First-principles data

crystal	space group	system	theory	result
orthorhombic Y3Cu2Ga9(1 2 3)	#71	-	DFT (r2SCAN)	work function 4.15 eV
triclinic Cu3AuGa4Te8	#1	-	r2SCAN+rVV10	energy of formation -0.29 eV/atom
cubic KBaBiWO6	#216	-	DFT (r2SCAN)	density 7.21 g/cm³; energy above competing phases 51 meV/atom; cohesive energy 5.28 eV/atom
orthorhombic Ba3In3Al2(0 1 0)	#63	-	RPBE	adsorption energy of C by RPBE 3.29 eV
InBF4	Pnma	(001) surface	DFT (r2SCAN)	ionization energy 7.05 eV
rhombohedral Ti11HgB24	#166	single mercury impurity atom	DFT (r2SCAN)	heat of solution of the dopant 5.61 eV; heat of solution of the dopant at saturation 5.61 eV; change of volume by one atom of the dopant 8.2 Å³; binding energy of the dopant with a vacancy 0.59 eV
PrMg2Ni9	R-3m	(11-26) surface	DFT (r2SCAN)	surface energy 1.80 J/m2
KZnSb	P4/nmm	-	r2SCAN+rVV10	density 4.45 g/cm³; energy above competing phases 40 meV/atom; cohesive energy 2.26 eV/atom; states at Fermi level 0.15 per eV per atom
triclinic Na6ScNb3Si6O24	#1	-	DFT (r2SCAN)	shear modulus 60 GPa; Young's modulus 150 GPa
orthorhombic AgInSnS4	#74	-	hybrid DFT (HSE06)	calculated least direct gap 1.62 eV; calculated band gap with spin-orbit coupling 1.49 eV
monoclinic Sr8Ca15ZnSb16	#8	non-spin-polarized	HSEsol	density 3.92 g/cm³
monoclinic Cs2SiS3	#12	-	r2SCAN+rVV10	density 3.33 g/cm³; energy above competing phases -44 meV/atom; cohesive energy 3.94 eV/atom
Ho2SnI2	R-3m	-	r2SCAN+rVV10	bulk modulus 25 GPa
tetragonal LaNiAsH(2 0 1)	#129	non-spin-polarized	DFT (r2SCAN)	work function 3.68 eV
orthorhombic KTi3NbO9	#31	-	DFT (r2SCAN)	calculated band gap 3.07 eV
orthorhombic BaCoSi2	#59	-	DFT (r2SCAN)	density 5.18 g/cm³; energy above competing phases 44 meV/atom; cohesive energy 4.49 eV/atom; states at Fermi level 0.59 per eV per atom